DFT results

## LiAgZnSiSe4 [No. 82]
r2SCAN-L results
formation energy: -0.65 eV per atom

## ZrWS3Te [No. 156]
vdW-DF2 results
remark: without LO-TO splitting
highest zone-center phonon frequency: 322 cm⁻¹

## In3Al2NSb4 [No. 160]
DFT (PBEsol) results
remark: without LO-TO splitting
highest zone-center phonon frequency: 680 cm⁻¹

## Ca3ZnO4 [No. 65]
AM05 results
mean electron effective mass: 0.34 electron masses

## Re2FeSn3 [No. 65], on the lattice of Mn2FeSn3
DFT (PBEsol) results
remark: without LO-TO splitting
highest zone-center phonon frequency: 286 cm⁻¹

## GaAl4BAs6 [No. 8]
hybrid DFT (HSE06) results
volume: 21.3 Å³ per atom

## SiBr4 (silicon(IV) bromide) [No. 121], at 1 GPa
rVV10 results
remark: without LO-TO splitting
highest zone-center phonon frequency: 443 cm⁻¹

## ordered Ga0.5Al0.5Te [No. 187]
vdW-DF2 results
remark: without LO-TO splitting
highest zone-center phonon frequency: 402 cm⁻¹

## ordered Mg0.5Hg0.25Zn0.25Se [No. 121]
HISS+SOC results
remark: without LO-TO splitting
highest zone-center phonon frequency: 293 cm⁻¹

## Ga2S2Te [I41md]
PET-OMAD-S (machine-learned potential) results
elastic constant C44: 22.20 GPa
Poisson's ratio (Hill average): 0.212
longitudinal speed of sound in a polycrystal: 3.533 km/s
transverse speed of sound in a polycrystal: 2.136 km/s
elastic Debye temperature: 240.1 K

## ordered HfGeSe0.25S0.75 [No. 107]
DFT (PBEsol) results
formation energy: -1.13 eV per atom

## ordered Ga0.5Al1.5NAs [No. 8]
DFT-LDA results
calculated band gap: 0.00 eV

## Ga3P2As [No. 156], -3% biaxial strain in the (0001) plane
hybrid DFT (HSE06) results
calculated smallest direct gap: 2.305 eV

## Cs2Hg3Pb2S8 [No. 2]
DFT (PBEsol) results
transverse speed of sound in a polycrystal: 1.149 km/s
elastic Debye temperature: 124.1 K

## RuTeF [No. 156]
r2SCAN+rVV10 results
net magnetic moment: 0.33 μB per atom

## Fr2Cs2CuBr3 [Cmmm]
DFT (r2SCAN) results
mean electronic relative permittivity: 2.916
long-wavelength refractive index (mean over directions): 1.708

## InAl5As3Bi3 [No. 156]
DFT (r2SCAN) results
formation energy: -0.22 eV per atom

## ZnGa4P4S [R3m]
optB86b-vdW results
remark: doubtful: it includes the strain energy of another functional's geometry
formation energy: -0.50 eV per atom

## ThTlInF6 [No. 174], +1.5% biaxial strain in the (0001) plane
DD-PBE0 results
calculated smallest direct gap: 4.403 eV

## chalcopyrite CGSe
PET-OMat-S (machine-learned potential) results
remark: without LO-TO splitting
highest zone-center phonon frequency: 230 cm⁻¹
lab value: highest zone-centre phonon = 273 cm⁻¹ (chalcopyrite, single crystal, E mode, Raman)

## ordered Cs0.25Rb0.75HSe [No. 1]
hybrid DFT (HSE06) results
formation energy: -0.78 eV per atom

## ordered Hg0.75Zn0.25Te [No. 38], at 4 GPa
SOGGA11 results
volume: 32.9 Å³ per atom

## Y2LuAlO6 [No. 148]
PET-OMat-S (machine-learned potential) results
elastic constant C44: 54.60 GPa
Poisson's ratio (Hill average): 0.271
longitudinal speed of sound in a polycrystal: 6.009 km/s
transverse speed of sound in a polycrystal: 3.368 km/s
elastic Debye temperature: 483.4 K

## MgYPdAu [No. 216]
SevenNet-l3i5 (machine-learned potential) results
remark: without LO-TO splitting
highest zone-center phonon frequency: 200 cm⁻¹